In experiments on Si3N4 (P63/m), the density is 3.187 g/cm³ (β, theoretical density from lattice) and a = 7.608, c = 2.91 Å (β).
Q: What does DFT (PBEsol) give for β-Si3N4 (relaxed from P63)?
A: The calculated density is 3.151 g cm⁻³, the ⟨d_NN⟩ is 1.741 Å, the length of lattice vector a is 7.648 Å, the c-axis lattice parameter is 2.919 Å and the minimum Si–neighbor distance d_min is 1.738 Å.

Q: What does DFT (PBE) give for Ga2AlP3 in Imm2, No. 44?
A: The calculated density is 3.439 g cm⁻³, the ⟨d_NN⟩ is 2.382 Å, the length of lattice vector a is 3.897 Å, the cell length b is 11.68 Å, the c-axis lattice parameter is 5.502 Å and the avg. NN distance at the P site (4 neighbors) is 2.384 Å.

Task: estimate the DFT (PBE) result for TiTaN2 in P-3m1, No. 164.
Answer: calculated density 10.22 g cm⁻³, ⟨d_NN⟩ 2.183 Å, length of lattice vector a 2.936 Å, c-axis lattice parameter 5.591 Å and avg. NN distance at the Ti site (6 neighbors) 2.168 Å

Task: estimate the DFT (PBEsol) result for AuGaO3 in C2/c.
Answer: calculated density 8.741 g cm⁻³, ⟨d_NN⟩ 1.980 Å, length of lattice vector a 3.949 Å, cell length b 10.41 Å, c-axis lattice parameter 6.040 Å and lattice parameter β (conventional cell) 105.7 degrees